r2SCAN meta-GGA predicts that tetragonal LaPdAuIn2 in #129 has a formation energy per atom of -0.72 eV/atom. r2SCAN+rVV10 gives Fr2AgI5 in Fmmm a formation energy per atom of -0.93 eV/atom. r2SCAN+U predicts that tetragonal Li4MnCl6F in #119 has a formation energy per atom of -1.93 eV/atom. r2SCAN meta-GGA gives CaLa2Zn2 in Cmcm a formation energy per atom of -0.22 eV/atom. r2SCAN meta-GGA predicts that hexagonal EuZn5 in #191 has a formation energy per atom of -0.29 eV/atom. r2SCAN meta-GGA predicts that tetragonal Ti5Ir4Pt in #123 has a formation energy per atom of -0.94 eV/atom. r2SCAN meta-GGA predicts that tetragonal Co4InGe6 in #121 has a formation energy per atom of -0.02 eV/atom. r2SCAN meta-GGA gives ScNiZn2 in F-43m a formation energy per atom of -0.33 eV/atom.